Simulation summary

We ran PET-OMAD-S (machine-learned potential) on tetragonal Sc2PdCu in P4/mmm, #123 and found that its stiffness matrix element C44 is 52.42 GPa, its polycrystalline Poisson's ratio ν (Hill average) is 0.320, its polycrystalline longitudinal sound velocity is 4.951 km/s, its S-wave velocity of the polycrystalline material is 2.549 km/s and its Debye temperature from elastic wave velocities is 330.8 K.

When monoclinic Ni2GaS3 in Cm, #8 is calculated with PBEsol+DMFT, the highest long-lived on-site d-electron moment in the paramagnetic (PM) phase is 0.328 μB, the maximum instantaneous local moment of a d shell is 1.073 μB and the quasi-particle mass in units of the bare band mass is 1.831.

We ran GGA-PBEsol on cubic Mn2IrIn in F-43m, #216 (lattice parameters set to Mn2CoIn values) and found that its density of electronic states g(E) within roughly 0.2 eV on either side of the Fermi level is 0.741 states/eV per atom, its mean Fermi velocity ⟨v_F⟩ is 1.690 10⁵ m/s, its near-E_F spin polarization is 24.98 % and its highest spin moment of any atom is 3.099 μB.

We ran r2SCAN meta-GGA on Cd3PCl3 in Pm and found that its B_0 is 14 GPa.